1. neutral Mg atom interacting with a neutral Cr atom in vacuum, lowest electronic state found, relative to the separated-atom limit: scalar-relativistic PBE0 (remark: not checked against measurements) pair interaction energy at an interatomic distance of 1.6 Å 7.027 eV, pair interaction energy at an interatomic distance of 1.8 Å 3.599 eV, pair interaction energy at an interatomic distance of 2 Å 1.670 eV, pair interaction energy at an interatomic distance of 2.2 Å 0.587 eV, pair interaction energy at an interatomic distance of 2.4 Å 0.012 eV, pair interaction energy at an interatomic distance of 2.6 Å -0.262 eV
2. neutral V atom interacting with a neutral Au atom in vacuum, lowest-energy state found, classical scattering from the repulsive branch, as a function of c.m. collision energy: scalar-relativistic ωB97M-V (remark: not checked against measurements) σm at 100 eV 4.34 Å², σm at 300 eV 2.77 Å², σm at 1000 eV 1.58 Å², σm at 3000 eV 0.857 Å²
3. electron-impact fragmentation of CH3Cl gas into the cation CH3⁺ and the atomic anion Cl⁻: ωB97M-V//ωB97X-D3(BJ) (remark: not checked against measurements) 0 K thermochemical limit for the reaction 9.73 eV
4. Ga2O3 (C2/m), (-201) surface, β-gallia-type structure, axes b < c < a, β = 104°, 18.8 Å slab, relaxed in the 1×1 cell, a corrugated cut whose sides interlock by 0.03 Å, with Ga outermost on both sides, for the Ga atom 0.50 Å below the outermost atom: r²SCAN vertical shift from the bulk lattice site (positive towards the vacuum) -1.26 Å, lateral displacement relative to the bulk-terminated position 0.64 Å, Bader charge 1.89 e, minimum Ga-O distance 1.797 Å
5. C (carbon) (Fd-3m), substitutional Se, defect charge +2, concentration 1e20 cm⁻³, carrier-phonon scattering not included: r2SCAN + T-matrix and Boltzmann transport (remark: this method missed its lab check on dopants that give free carriers) phonon thermal conductivity kph at 300 K for a Casimir length of 20 nm 63.5 W m-1 K-1, phonon thermal conductivity kph at 300 K for a Casimir length of 100 nm 172 W m-1 K-1, phonon thermal conductivity kph at 300 K for a Casimir length of 1000 nm 325 W m-1 K-1
6. CCC on the Si-terminated (111) surface of C54-phase TiSi2: rev-vdW-DF2 (remark: the surface itself rearranges) q_ads (Bader) -3.49 e, adsorption-induced work function shift Δφ for a surface area of 1.36 nm² per adsorbate -0.07 eV, highest unscaled harmonic adsorbate frequency ω_max 1241 cm-1
7. eta2-CuAl (C2/m), setting with b shortest and a longest: r2SCAN + Boltzmann transport with electron-phonon scattering (remark: this method missed its lab check) resistivity due to phonon scattering at T = 295 K (1/σ_avg, with σ averaged over directions) 4.69 μΩ cm, phonon-limited electron mean free path at 295 K, calculated as ρλ divided by the phonon-limited resistivity 26.1 nm
8. cyclo-C(CHCH3)CHCHCHCH_ads at the Mo(110) surface: r2SCAN+rVV10//rev-vdW-DF2 (remark: the same calculation in rev-vdW-DF2 missed its lab check) adsorption energy E_ads (negative = bound) -4.12 eV, formation energy with CH4(g) and H2(g) as reference states 5.22 eV
9. H transfer to the surface, BHOC(CH3)(CHC(CH3)(O))* → BOC(CH3)(CHC(CH3)(O))* + H*, on Ir(211): optB88-vdW//rev-vdW-DF2 (remark: not checked against measurements) surface reaction energy ΔE, each adsorbate in its own cell -0.81 eV
10. HfZrO4 (hafnium zirconate) (Pc), pair made of Al replacing Hf and an O vacancy, polar orthorhombic phase, Hf and Zr in alternate (001) planes, charge +2, spin 1/2, on the O site with 2 Hf and 2 Zr at a mean 2.19 Å, about C1 symmetry, nucleus: Al with 6 O at 1.91 to 1.96 Å, part of the defect, 1.94 Å from the atom with the most spin: HSE06 (remark: the isotropic part lacks core polarization) aluminum-27 A-tensor principal value closest to zero -24.6 MHz, intermediate-magnitude principal value of the ²⁷Al hyperfine tensor -27.4 MHz, largest-magnitude principal value of the ²⁷Al hyperfine tensor -27.8 MHz
11. 2H-WSe2 (space group P63/mmc) with Re replacing 4.17% of the W atoms (6.7×10²⁰ cm⁻³), bulk layered crystal, periodic array of neutral dopants, at the undoped r2SCAN+rVV10 lattice, site symmetry mm2, no spin-orbit coupling: LAK on r2SCAN+rVV10 geometries (remark: not checked against measurements; another form is close in energy, and other methods may prefer it) conduction band velocity renormalization v/v_undoped at the nominal Fermi level for one electron per dopant (corrected for Brillouin-zone folding) 0.92, Bloch spectral weight of the unfolded CB where EF would lie if each dopant donated one electron 82 %, Re character of the conduction band at the Fermi level corresponding to one electron per dopant 11 %, replaced-atom character of the undoped conduction band at the energy corresponding to a filling of one electron per dopant 3.2 %
12. hexagonal AlN (layered, sheets fixed flat) with an average Sc cation-site occupancy of 16.7% and the dopants in successively filled adjacent layers perpendicular to c, fully relaxed Al40Sc8N48 supercell: HSE06 on r2SCAN+rVV10 geometries (remark: this method missed its lab check) computed energy band gap (counting any defect levels) 3.99 eV
13. Ag/1H-MoSe2 free-standing monolayer with one Se2 double vacancy, both Se atoms of a column removed (one Ag atom): rev-vdW-DF2 on r2SCAN+rVV10 geometries (remark: not checked against measurements) Eb for penetration through the sheet, from the landing site 2.75 eV
14. XeF2 on an amorphous HfO2 film surface with [OH] = 6.7 nm⁻², adsorbed without dissociation, 0.84/nm²: ωB97M-V//r2SCAN+rVV10 (remark: not checked against measurements; one small patch, and a learned potential made the glass; at best metastable, as a reacted form is lower in r2SCAN+rVV10) adsorption energy (negative if bound) -0.72 eV
15. B32 LiZn: r2SCAN + Boltzmann transport with electron-phonon scattering (remark: this method missed its lab check on Hall coefficients for a constant mean free path) low-field Hall coefficient R0 at T = 295 K 1.10 ×10⁻¹⁰ m³/C, Hall mobility limited by electron-phonon scattering at T = 295 K 15 cm2/V·s
16. Al-rich anti-phase boundary on the (1 0 0) plane with translation vector 1/2[1 -1 1] in OsAl (CsCl structure): r²SCAN (remark: not checked against measurements) antiphase domain boundary energy at the elemental aluminum chemical potential -1.418 J/m2